a 5-atom Mo cluster on Ti(0001), lowest form found, unreacted with the surface
functional: RPBE
remark: the same calculation in r2SCAN+rVV10 missed its lab check; rests on an intact structure that is metastable against reacting with the surface; the slab's magnetism may be an artefact
energy to detach one atom as an isolated adatom: 0.75 eV
energy to split into adsorbed clusters of 3 and 2 atoms: 0.98 eV

3-atom Ag cluster adsorbed on Si(111) whose top Si atoms each carry one CH3, most stable cluster geometry obtained, surface reaction not included
functional: PBEsol
remark: the same calculation in r2SCAN+rVV10 missed its lab check; may include a change of the surface itself
energy to detach one atom as an isolated adatom: 1.10 eV

3-atom Co cluster on TiN(111) terminated by a complete NH layer at the positions of the next N layer, most stable cluster geometry obtained, surface reaction not included
functional: r2SCAN+rVV10
remark: this method missed its lab check; rests on an intact structure that is metastable against reacting with the surface; an idealized termination
energy to detach one atom as an isolated adatom: 0.88 eV

3-atom Ta cluster on α-cristobalite SiO2(101) at 4.9 F nm⁻², most stable cluster geometry obtained, surface reaction not included
functional: rev-vdW-DF2
remark: the same calculation in r2SCAN+rVV10 missed its lab check; an atom lies within the surface; rests on an intact structure that is metastable against reacting with the surface; the program warned about an electronic state; the flat form isn't level
energy to detach one atom as an isolated adatom: 5.90 eV

Rh_5 on clean NiAl(110), most stable cluster geometry obtained, surface reaction not included
functional: RPBE
remark: the same calculation in r2SCAN+rVV10 missed its lab check; a larger cell may hold a lower, longer shape
energy to detach one atom as an isolated adatom: 0.48 eV

a 3-atom Ir cluster on monolayer MoSe2, lowest form found, unreacted with the surface
functional: r2SCAN+rVV10
remark: this method missed its lab check; rests on an intact structure that is metastable against reacting with the surface; the program warned about an electronic state
energy to detach one atom as an isolated adatom: 2.34 eV

Al_6 cluster on graphene, most stable cluster geometry obtained, surface reaction not included
functional: PBEsol
remark: the same calculation in r2SCAN+rVV10 missed its lab check; a larger cell may hold a lower, longer shape
energy to detach one atom as an isolated adatom: 1.82 eV

Co_6 on clean TiC(100), most stable cluster geometry obtained, surface reaction not included
functional: r2SCAN+rVV10
remark: this method missed its lab check; rests on an intact structure that is metastable against reacting with the surface
energy to detach one atom as an isolated adatom: 1.32 eV
energy to split into adsorbed clusters of 4 and 2 atoms: 1.42 eV

Pt_4 on clean β-Mo2N(001), most stable cluster geometry obtained, surface reaction not included
functional: PBEsol
remark: the same calculation in r2SCAN+rVV10 missed its lab check; a much lower form may have been missed; rests on an intact structure that is metastable against reacting with the surface
energy to detach one atom as an isolated adatom: 0.10 eV
energy to split into adsorbed clusters of 2 and 2 atoms: 2.62 eV

ruthenium cluster (n = 3) on a bare alpha-phase MoO3(010) substrate, most stable cluster geometry obtained, surface reaction not included
functional: PBEsol
remark: the same calculation in r2SCAN+rVV10 missed its lab check; may include a change of the surface itself; an atom lies within the surface
energy to detach one atom as an isolated adatom: 0.93 eV

a 4-atom Rh cluster on monolayer MoTe2, lowest form found, unreacted with the surface
functional: rev-vdW-DF2
remark: the same calculation in r2SCAN+rVV10 missed its lab check; rests on an intact structure that is metastable against reacting with the surface; the flat form isn't level
energy to detach one atom as an isolated adatom: 1.41 eV

Sb6/Mo(110), most stable cluster geometry obtained, surface reaction not included
functional: r2SCAN+rVV10
remark: this method missed its lab check; a larger cell may hold a lower, longer shape
energy to detach one atom as an isolated adatom: -0.14 eV